DFT results

Compound, Space group, Case, Functional, Remark, Result
AlCl3* → AlCl2* + Cl* on Al/Ni-terminated NiAl(110) with 3.7 (Cp) per nm² already adsorbed, -, 1.64 nm² cell, r2SCAN+rVV10//rev-vdW-DF2, the same calculation in rev-vdW-DF2 missed its lab check on clean surfaces' barriers; the saddle has no imaginary mode on a rigid slab; any barrier to entering the layer is left out, transition-state energy relative to the gas-phase reactant -0.23 eV
the gas-phase oxidative addition Ni(CO)3 + HF → NiHF(CO)3, -, -, ωB97X-D3(BJ), the path may end in a higher isomer of the product, Ni Hirshfeld charge (product) 0.04 e
C, Fd-3m, "Al on C's site next to S on C's site, charge 0, spin 1/2, about Cs symmetry, nucleus: S with 3 C at 1.71 to 1.72 Å and 1 Al at 2.01 Å, part of the defect and with the most spin", DD-PBE0 on HSE06 geometries, the isotropic part lacks core polarization, A_iso(³³S) 250 MHz; ³³S axial hyperfine coupling constant b (where A∥ = a + 2b) 18.3 MHz
alpha-Al2O3, R-3c, "F on O's site next to Ga on Al's site, charge 0, spin 1/2, about C1 symmetry, nucleus: O with 3 Al at 1.82 to 1.94 Å and 1 Ga at 1.93 Å, 1.93 Å from the atom with the most spin", r2SCAN on HSE06 geometries, this charge is never the stable one, ¹⁷O quadrupole coupling constant 2.39 MHz; Voronoi atomic spin population ρ 0.086 electrons